compound	symmetry	system	method	surface energy σ [J m-2]
K2NiF4-type Ca2GeO4	I4/mmm	(001) surface	r2SCAN+rVV10	1.2